crystal	space group	case	method	surface energy [J/m²]
K3GdSc2O6	C2/m, monoclinic	(131) facet	r²SCAN	0.6
Zr2Mo3C5	P-6m2, hexagonal	(20-23) facet	LDA	3.1
LiCaCu2Al2	Cmmm	(010) surface	GGA-PBEsol	1.0
BiSc3Ge6Te12	P-1, triclinic	(01-1) facet	r²SCAN	0.2